Computed values

We ran r2SCAN on CoNi$_{2}$Te$_{2}$ (#72) and found that its DOS near E$_{F}$ (about ±0.2 eV) is 0.507 states/eV per atom.
When a (100) slab of ZrTaAg (#129) (8.5 Å thick) is calculated with r²SCAN+rVV10, the DOS near E$_{F}$ (about ±0.2 eV) is 0.862 states/eV per atom.
We ran WC on a (110) slab of WRh (#123) (5.8 Å thick) and found that its DOS near E$_{F}$ (about ±0.2 eV) is 1.093 states/eV per atom.
We ran r2SCAN on NiCuAl$_{3}$ (#160) and found that its DOS near E$_{F}$ (about ±0.2 eV) is 0.368 states/eV per atom.
When a (0001)-oriented film of Sc$_{6}$Sn$_{2}$O (with a thickness of about 10 Å, orientation given in the ordered crystal's own axes) is calculated with MS-PBEl, the DOS near E$_{F}$ (about ±0.2 eV) is 1.184 states/eV per atom.
We ran SOGGA on a (001) slab of Co$_{3}$PtNi$_{2}$ (#141) (21.0 Å thick) and found that its DOS near E$_{F}$ (about ±0.2 eV) is 1.215 states/eV per atom, its spin polarization P close to the Fermi level is -72.30 % and its maximum local spin moment is 1.936 μ_B.
We ran HISS on a (100) slab of HfNb$_{4}$N$_{5}$ (#87) (3.5 Å thick) and found that its DOS near E$_{F}$ (about ±0.2 eV) is 0.233 states/eV per atom.
We ran PBEsol on a (110) slab of CuPtSb (#64) (9.8 Å thick) and found that its DOS near E$_{F}$ (about ±0.2 eV) is 0.434 states/eV per atom.
We ran BEEF-vdW on a (10-11) film of Ti4Mo3 (about 11 Å thick ({433} on the underlying cubic axes)) and found that its DOS near E$_{F}$ (about ±0.2 eV) is 1.560 states/eV per atom.
We ran GAM on a (11-20) slab of Sc4PdZnGa2 (#166) (11.7 Å thick layer) and found that its DOS near E$_{F}$ (about ±0.2 eV) is 0.816 states/eV per atom.
When a (010) slab of IrNi$_{5}$ (#8) (7.6 Å thick) is calculated with r2SCAN, the DOS near E$_{F}$ (about ±0.2 eV) is 1.016 states/eV per atom, the spin polarization P close to the Fermi level is -60.37 % and the maximum local spin moment is 0.996 μ_B.
We ran HISS on a (11$\bar{2}$0) slab of PdCu (#166) (9.4 Å thick) (remark: doubtful) and found that its DOS near E$_{F}$ (about ±0.2 eV) is 0.191 states/eV per atom.
When PdIn$_{2}$ (#225) is calculated with HISS, the DOS near E$_{F}$ (about ±0.2 eV) is 0.310 states/eV per atom and the average v$_{F}$ is 14.37 10⁵ m/s.
When TiRuRhAl (#216) is calculated with r²SCAN-L, the DOS near E$_{F}$ (about ±0.2 eV) is 0.064 states/eV per atom.
We ran MVS on the (11-20) surface of Ti2Ni3Si4 (P-3m1) (7.6 Å film) and found that its DOS near E$_{F}$ (about ±0.2 eV) is 0.486 states/eV per atom.
We ran r2SCAN on PtAg$_{8}$ (#139) and found that its DOS near E$_{F}$ (about ±0.2 eV) is 0.240 states/eV per atom.
We ran r2SCAN on a (110) slab of B2 ScZn (#221) (7.0 Å thick) and found that its DOS near E$_{F}$ (about ±0.2 eV) is 0.945 states/eV per atom.
We ran LDA on Sr$_{2}$Ir$_{2}$Sn (#15) and found that its DOS near E$_{F}$ (about ±0.2 eV) is 0.296 states/eV per atom.
We ran PBEsol on a (110) slab of AgCu$_{2}$Zn$_{3}$ (#123) (4.0 Å thick) (remark: doubtful) and found that its DOS near E$_{F}$ (about ±0.2 eV) is 0.391 states/eV per atom.
When MnNi$_{3}$Ga (#15) is calculated with HSE06, the DOS near E$_{F}$ (about ±0.2 eV) is 0.295 states/eV per atom, the spin polarization P close to the Fermi level is -10.66 % and the maximum local spin moment is 3.880 μ_B.
We ran r²SCAN+SOC on a (100) slab of LaRu$_{2}$GeN (#63) (5.9 Å thick) and found that its DOS near E$_{F}$ (about ±0.2 eV) is 0.650 states/eV per atom.
When a (100) slab of CoSi (#14) (7.6 Å thick) is calculated with WC, the DOS near E$_{F}$ (about ±0.2 eV) is 0.468 states/eV per atom.
We ran LDA on a (100)-oriented film of PdZrSb$_{2}$ (with a thickness of about 8 Å, orientation given in the ordered crystal's own axes) and found that its DOS near E$_{F}$ (about ±0.2 eV) is 0.676 states/eV per atom.
When a (010) slab of Y$_{2}$IrNi (#11) (6.1 Å thick) is calculated with HISS+SOC, the DOS near E$_{F}$ (about ±0.2 eV) is 0.581 states/eV per atom.
We ran MS-B86bl on a (10$\bar{1}$0)-oriented film of Fe$_{3}$Al (thickness ≈ 9 Å, indexed as {10-10} in the underlying hexagonal cell, Ru substituted for the outermost Fe) and found that its DOS near E$_{F}$ (about ±0.2 eV) is 0.865 states/eV per atom, its spin polarization P close to the Fermi level is -17.82 % and its maximum local spin moment is 2.305 μ_B.
We ran MVS on the (110) surface of RuSn4 (Ccce) (10.9 Å film) and found that its DOS near E$_{F}$ (about ±0.2 eV) is 0.453 states/eV per atom.
When a (0001) slab of Ru$_{3}$Co (#194) (8.3 Å thick) is calculated with MS0, the DOS near E$_{F}$ (about ±0.2 eV) is 1.041 states/eV per atom.
When a (001) slab of NiZnAs (#129) (5.5 Å thick) is calculated with PBEsol, the DOS near E$_{F}$ (about ±0.2 eV) is 0.782 states/eV per atom.
We ran BEEF-vdW on TlNi3O6 (C2/m) and found that its DOS near E$_{F}$ (about ±0.2 eV) is 0.766 states/eV per atom.
We ran HSE06 on PtNi$_{4}$Cu$_{4}$ (#139) (remark: doubtful: a missing or small moment may come from starting with too little spin, or none) and found that its DOS near E$_{F}$ (about ±0.2 eV) is 0.429 states/eV per atom.
We ran r²SCAN+D3(BJ) on the (110) surface of Ta2Ru (P4/mmm) (4.5 Å film) (remark: doubtful) and found that its DOS near E$_{F}$ (about ±0.2 eV) is 0.916 states/eV per atom.
We ran PBEsol on the (110) surface of PdCu4Zn5 (P4/mmm) (4.2 Å film) (remark: doubtful) and found that its DOS near E$_{F}$ (about ±0.2 eV) is 0.379 states/eV per atom.